Calculated properties

Compound & Symmetry & Case & Method & Remark & Mean electron effective mass [electron masses] \\
\hline
LiGaBr4 & Cmmm & on the lattice of LiAlBr4 & DFT-r2SCAN & doubtful & 0.46 \\
AlGaO3 & R3c & +1% uniaxial strain along [0001] & DFT (LDA) & - & 0.35 \\
Ca$_{2}$ZnN$_{2}$ & No. 139 & +1.6% biaxial strain parallel to (001) & DFT-PBEsol & - & 1.29 \\
Ca2TiSiO6 & Fm-3m & - & DFT (LDA) & - & 0.96 \\